Formula & System & Theory & Remark & Iridium 4f7/2 electron binding energy below the Fermi level after calibration against a single experimental peak [eV] & Ir 4f7/2 BE shift from the substrate signal [eV] \\
\hline
Ir(111) (clean surface) & surface Ir atom (bonded to 9 Ir, and to C of the adsorbate; 0.2 Å above the adsorbate-free surface's top heavy atom) beside intact adsorbed COS, surface coverage 0.98 nm⁻² & PBEsol ΔSCF on r2SCAN+rVV10 geometries & its lab check passed, but had no case like this; at best metastable, as a reacted form is lower & 60.87 & 0.06 \\